First-principles data

Q: What does r2SCAN ΔSCF on r2SCAN+rVV10 geometries give for an F atom (bonded to C; one of 3 alike) of intact adsorbed CF3 on clean (111) surface of copper (surface coverage 1.14 nm⁻²) (remark: not checked against measurements)?
A: The ΔBE(F 1s) vs. F bonded to H in HF(g) (adsorbate-free surface work function Φ added) is -3.60 eV, the F 1s BE shift, initial-state part (adsorbate-free surface WF added, reference: F bonded to H in gas-phase HF) is 0.55 eV and the final-state term of ΔBE(F 1s) vs. F bonded to H in gas-phase HF, after adding the work function Φ of the adsorbate-free surface is -4.15 eV.

Task: estimate the optB88-vdW//rev-vdW-DF2 result for CH₂CN adsorbed on TiN(100) exposing both N and Ti atoms (remark: the same calculation in rev-vdW-DF2 missed its lab check).
Answer: formation energy relative to CH₄(g), NH₃(g) and H₂(g) 2.34 eV

Q: What does r2SCAN+rVV10 give for the reaction Mg-O + H2O → Mg-OH + H-O of one molecule with one Mg-O bond in MgAl₂O₄ in non-crystalline form (at one 2.08 Å bond picked as typical, with the attacked Mg bonded to 5 O, and the leaving O to 1 Al and 3 Mg at angles of 89°, 109° and 128° to the bond, with the molecule beside it, before it reacts) (remark: a learned potential made the glass; other bonds change too)?
A: The net Bader charge of the magnesium atom under attack is 1.68 e, the q_Bader(leaving O) is -1.64 e, the atoms-in-molecules (AIM) net charge of the molecule's oxygen is -1.44 e and the Bader charge on the transferred H atom is 0.66 e.

Task: estimate the BEEF-vdW on rev-vdW-DF2 geometries result for an ordered monolayer of the aminosilane C10H17NSi (O-H* + R-SiMe2(NMe2) → O-SiMe2R* + HNMe2, R = phenyl) on silanol-terminated alpha-quartz SiO₂(0001) (9.7 OH nm⁻², all geminal) (molecular coverage 2.44 nm⁻², 2 per periodic cell) (remark: not checked against measurements).
Answer: reaction energy per molecule relative to the uncoated surface and gas-phase molecules (negative = favorable) -0.67 eV

Q: What does HSE06 (relaxed in HSE06) give for an interstitial N₂ molecule in amorphous In-Ga-Zn oxide (In:Ga:Zn = 4:1:1) (EF at the conduction band minimum, N₂ gas reservoir, average for sites adjoining voids) (remark: a learned potential made the glass; not checked against measurements; without dispersion)?
A: The defect formation energy E^f[X^q] for q = 0 is 1.34 eV.

Task: estimate the r2SCAN result for cubic AlRu in Pm3̄m (fully relaxed (001)[100] shear deformation) (remark: past the first instability in r2SCAN).
Answer: Ru-Al bond length (most elongated bond of this type) under a shear strain of 17.5% 2.756 Å, Ru-Al bond length (most elongated bond of this type) under a shear strain of 21% 2.795 Å, Ru-Al bond length (most elongated bond of this type) under a shear strain of 24.5% 2.836 Å, Ru-Al bond length (most elongated bond of this type) under a shear strain of 28% 2.877 Å and Ru-Al bond length (most elongated bond of this type) under a shear strain of 31.5% 2.920 Å

Task: estimate the LDA on r2SCAN+rVV10 geometries result for a free-standing (-111) film of 6 cation layers cut from monoclinic (P21/c) HfO2 (bare, doped with 2 Nd for Hf and 1 O vacancy per 44 Å² cell, dopants in the second cation layer) (remark: the same calculation in r2SCAN+rVV10 missed its lab check).
Answer: segregation energy from the film's middle (negative if favorable) -0.404 eV per Nd

Q: What does PBEsol give for Y-substituted polar orthorhombic Hf₀.₅Zr₀.₅O₂ with Y on 12.5% of cation sites and 3.12% of the O sites vacant to compensate it ((001) film, equibiaxial strain 0%, one SQS realization, cell contents Hf₁₄Zr₁₄Y₄O₆₂) (remark: not checked against measurements)?
A: The calculated energy band gap (counting any defect levels) is 3.76 eV.